Calculated properties

[HSE06] CdHg3SSe3 (space group Amm2): energy of formation = -0.40 eV/atom
[PET-OMAD-S (machine-learned potential)] HfSc3Ge4Sb4 (space group #107): energy of formation = -0.59 eV/atom
[SevenNet-l3i5 (machine-learned potential)] Hf2PdSi2 (space group #12): energy of formation = -0.89 eV/atom
[r2SCAN] GdPt2Ge2 (space group #129): energy of formation = -0.93 eV/atom
[r2SCAN] CuTiGe (space group #62): energy of formation = -0.47 eV/atom
[GAM] Au6AgIn2 (space group #136) (remark: doubtful: it includes the strain energy of another functional's geometry): energy of formation = -0.05 eV/atom
[PBEsol] Sr2Pd2Bi3 (space group #12): energy of formation = -0.60 eV/atom
[r²SCAN+D3(BJ)-ATM+SOC] NbMo2Al8 (space group #12) (remark: doubtful: it includes the strain energy of another functional's geometry): energy of formation = -0.38 eV/atom